Calculated properties

Q: What does hybrid DFT (HSE06) give for Zn on the Ag site (Zn_Ag) in monoclinic Ag₂CO₃ (1 in 12)?
A: The calculated widest gap near the Fermi level is 1.530 eV and the calculated gap between filled and empty levels is 0.000 eV.
Experiment gives undoped Ag2CO3 (monoclinic, P21/m) a band gap of 2.5 eV.

Q: What does PET-MAD-S 1.6 (machine-learned potential) give for the HfTa₅Mo₆ (001) surface in Immm (13.6 Å film)?
A: The surface energy is 2.92 J/m2.

Q: What does DFT (LDA) give for Pb on the Nb site (Pb_Nb) (site 1 of 2) in NbS₃-I in P1̄ (1 in 8) (remark: doubtful: it includes the strain energy of another functional's geometry)?
A: The substitution energy is 3.63 eV.

Q: What does hybrid DFT (HSE06) give for the Ta₄W₅ (101) surface in I4/mmm (12.1 Å film)?
A: The density of states within about 0.2 eV of the Fermi level is 0.633 states/eV per atom.

Q: What does DFT (PBEsol) give for the neutral O vacancy (V_O) (site 3 of 5) in Fe₉O₁₀ in P1̄ (38-atom cell, Fe-rich) (remark: not the ground state)?
A: The formation energy is 0.65 eV.

Task: estimate the PET-OMat-S (machine-learned potential) result for the neutral In vacancy (V_In) (site 3 of 3) in Mg₄AgIn₅ in P4/mmm (40-atom cell, from the pure elements) (remark: doubtful: it relaxed to a cell whose proportions differ from the given one's by over 8%).
Answer: formation energy 0.70 eV

Q: What does DD-r2SCANH give for Cs6OTe2 in Fm-3m?
A: The calculated widest gap near the Fermi level is 3.294 eV and the calculated gap between filled and empty levels is 3.294 eV.

Task: estimate the DFT (r2SCAN) result for the (001) surface of TaIr in Pmma (4.8 Å film).
Answer: mean distance to the nearest neighbour 2.657 Å, distance between the film's outermost nuclei 2.526 Å and shortest distance between two atoms 2.657 Å

Task: estimate the hybrid DFT (HSE06) result for As on a lattice site (As_Au) in Au in Im3̄m (1 in 32).
Answer: density of states within about 0.4 eV of the Fermi level 0.259 states/eV per atom

Task: estimate the HSEsol result for Cd4HgSe5 in R3m.
Answer: calculated smallest direct gap 0.822 eV

Task: estimate the HSE12+SOC result for the CsPdBr₃ (010) surface in C2/m (10.7 Å film).
Answer: ionization potential 7.42 eV

Task: estimate the DFT (r2SCAN) result for MoBiO₄ in Pnc2.
Answer: magnetic moment 0.17 μB/atom

Task: estimate the hybrid DFT (HSE06) result for the neutral Br vacancy (V_Br) (site 2 of 2) in WTlOBr₄ in C2/m (28-atom cell, from the pure elements) (remark: doubtful: it includes the strain energy of another functional's geometry).
Answer: formation energy 1.86 eV

Q: What does HISS give for the neutral Cd vacancy (V_Cd) (site 1 of 7) in Cd₇S₂Te₅ in R3m (42-atom cell) (remark: doubtful: the moment doesn't fit the electron count, so bands are partly filled on this k-mesh)?
A: The calculated widest gap near the Fermi level is 0.960 eV, the calculated gap between filled and empty levels is 0.000 eV, the net spin moment of the cell is 0.881 μB and the largest spin moment on one atom is 0.140 μB.

Task: estimate the rMS-RPBEl result for a 2D form of VSiTe in P4/nmm (2 layers).
Answer: density of states within about 0.2 eV of the Fermi level 0.595 states/eV per atom

Task: estimate the r2SCANh result for Ba on the La site (Ba_La) (site 2 of 2) in alpha-La₂W₂O₉ (1 in 4).
Answer: calculated widest gap near the Fermi level 2.475 eV, calculated gap between filled and empty levels 2.026 eV, net spin moment of the cell 1 μB and largest spin moment on one atom 0.571 μB